(11-20)-oriented Au1 Bi1 Mg2 Pd4 surface (#166), 4.5 Å film by AM05 (remark: doubtful: it includes the strain energy of another functional's geometry) -> E_surf 1.1 J m-2
Mg1 O4 Sn1 Zn1 (#8), fluorine substitutional on oxygen (F(O)) (site 5 of 6), 1 in 16 by LDA (remark: doubtful: it includes the strain energy of another functional's geometry) -> ΔE_sub -0.1 eV